First-principles data

Pt$_3$Zr (I4/mmm) by optB88-vdW → elastic constant C13 179.9 GPa, elastic constant C33 312.4 GPa, elastic constant C44 110.6 GPa, Poisson's ratio (Hill average) 0.322, longitudinal speed of sound in a polycrystal 4.479 km/s, transverse speed of sound in a polycrystal 2.297 km/s
Co3Ga2Al (P4/mmm) by MS-B86bl → density of states within about 0.4 eV of the Fermi level 0.558 states/eV per atom
Y$_8$Te$_3$ (R$\bar{3}$m) by PBEsol → volume 30.5 Å³ per atom
Pd$_2$Ba$_2$TeSeO$_{12}$ (C2) by MACE-MPA-0 (machine-learned potential) → lowest optical phonon at the zone centre (negative if imaginary) 49.08 cm⁻¹